Calculated properties

According to r2SCAN+rVV10, the reaction HfCl4 → HfCl3* + Cl* at a full inhibitor layer of (dimethylamino)trimethylsilane (bound by SiMe3(NMe2) → SiC5H14N* + ½ H2; 2.2 per nm²) on clean Ru(10-10) surface (0.92 nm² cell) (remark: r2SCAN+rVV10's magnetism here may be an artefact) has a reacting Hf-Cl distance at the transition state of 3.44 Å, a reacting Hf-Ru distance at the transition state of 2.64 Å and a reacting Cl-Ru distance at the transition state of 2.43 Å.

According to r2SCAN+rVV10, the reaction HfCl4 → HfCl3* + Cl* at a full inhibitor layer of aniline (bound by aniline → aniline*; 1.3 per nm²), less one molecule per cell, on bare Ir(111) (1.59 nm² cell) has a reacting Hf-Cl distance at the transition state of 3.23 Å and a reacting Cl-Ir distance at the transition state of 2.53 Å.

At the r2SCAN+rVV10 level, the reaction HfCl4 → HfCl3* + Cl* at a full inhibitor layer of (3-aminopropyl)triethoxysilane (bound by APTES → SiC7H18NO2* + C2H5O*; 1.3 per nm²), less one molecule per cell, on clean W(110) surface (1.48 nm² cell) shows a reacting Hf-Cl distance at the transition state of 3.12 Å and a reacting Cl-W distance at the transition state of 2.69 Å.